Computed values

[PET-OMAD-S (machine-learned potential)] Ba4SrInAl5 [P-6m2], Y substituting for Ba (14-fold site), 1 in 12: substitution energy E_sub = -0.31 eV
[DFT (PBEsol)] tetragonal Fe2YSiP [I4mm], platinum-on-iron substitution (Pt_Fe), 1 out of 10: substitution energy E_sub = -0.33 eV
[HSE06 hybrid DFT] CaScCuS3 [Cmcm], Sr substituting for Sc, 1 in 6: substitution energy E_sub = 2.23 eV
[r2SCAN meta-GGA] tetragonal CdLiCsTe2 [I-4m2], potassium-on-cesium substitution (K_Cs), 1 out of 9: substitution energy E_sub = 0.38 eV
[DFT (PBEsol)] NiAs-type aluminum arsenide, chromium-on-aluminum substitution (Cr_Al), 1 out of 18: substitution energy E_sub = 0.50 eV
[r2SCAN+D3(BJ)] triclinic Ga7P2As2Sb3 [P1], aluminum-on-gallium substitution (Al_Ga) (next to 4 Sb), 1 out of 14: substitution energy E_sub = 0.02 eV
[r2SCAN+D3(BJ)] ZrPt3S3Se5 [Pm], P substituting for S (next to 2 Pt and 1 Zr), 1 in 6: substitution energy E_sub = 1.51 eV
[HSE06 hybrid DFT] ScTe [P63/mmc], Cd substituting for Sc, 1 in 16: substitution energy E_sub = 2.15 eV
[DFT (PBEsol)] monoclinic ZnCd5S6 [Pm], lithium-on-cadmium substitution (Li_Cd) (site 1 of 5), 1 out of 20: substitution energy E_sub = 0.10 eV
[PET-OMat-S (machine-learned potential)] MgAg2InF7 [Imma], Cd substituting for In, 1 in 4: substitution energy E_sub = 2.11 eV
[DFT (PBEsol)] Sn2S3Te, niobium-on-tin substitution (Nb_Sn) (next to 4 S and 2 Te) in a sheet, 1 out of 12 (remark: doubtful): substitution energy E_sub = -0.95 eV
[MACE-MPA-0 (machine-learned potential)] MgZn7S5Se3 [Cm], Te substituting for S (site 3 of 5), 1 in 10: substitution energy E_sub = 0.93 eV
[MACE-MPA-0 (machine-learned potential)] hexagonal In2Pt3 [P63/mmc], mercury-on-indium substitution (Hg_In) (site 2 of 3), 1 out of 16: substitution energy E_sub = 1.06 eV
[r2SCAN meta-GGA] trigonal Ag2PdY3 [P-3m1], cadmium-on-palladium substitution (Cd_Pd), 1 out of 6: substitution energy E_sub = 0.92 eV
[r2SCAN meta-GGA] tetragonal AlPt3 [P4/mbm], rhodium-on-aluminum substitution (Rh_Al), 1 out of 8: substitution energy E_sub = 4.07 eV
[DFT (PBEsol)] rhombohedral Al6C3N2 [R-3m], silicon-on-carbon substitution (Si_C) (4-fold site), 1 out of 12 (remark: doubtful: it includes the strain energy of another functional's geometry): substitution energy E_sub = 4.12 eV
[r2SCAN meta-GGA] silicon ditelluride, tin-on-silicon substitution (Sn_Si) in a sheet, 1 out of 8: substitution energy E_sub = -0.09 eV
[PET-MAD-S 1.6 (machine-learned potential)] hexagonal Ta2Zr [P63/mmc], hafnium-on-tantalum substitution (Hf_Ta) (6-fold site), 1 out of 24: substitution energy E_sub = 0.52 eV
[DFT-LDA] 2H-niobium diselenide, arsenic-on-selenium substitution (As_Se), 1 out of 16 (remark: doubtful: it includes the strain energy of another functional's geometry): substitution energy E_sub = 1.63 eV
[DFT (PBEsol)] InAlAs2 [Amm2], Pb substituting for In (8-fold site), 1 in 12: substitution energy E_sub = 0.25 eV
[DFT (PBEsol)] tetragonal Mo2MgSi2 [P4/mbm], tungsten-on-molybdenum substitution (W_Mo), 1 out of 12: substitution energy E_sub = 0.64 eV
[WC] tetragonal YGe2NbO8 [I-4m2], iron-on-germanium substitution (Fe_Ge) (site 1 of 2), 1 out of 6 (remark: doubtful: it includes the strain energy of another functional's geometry): substitution energy E_sub = 1.46 eV
[DFT-LDA] orthorhombic In4Se3S [Imm2], antimony-on-selenium substitution (Sb_Se) (site 1 of 3), 1 out of 12 (remark: doubtful: it includes the strain energy of another functional's geometry): substitution energy E_sub = 1.94 eV
[r2SCAN+SOC] monoclinic Ge4Si [Cm], phosphorus-on-silicon substitution (P_Si) (site 2 of 2), 1 out of 6 (remark: doubtful: it includes the strain energy of another functional's geometry): substitution energy E_sub = 0.68 eV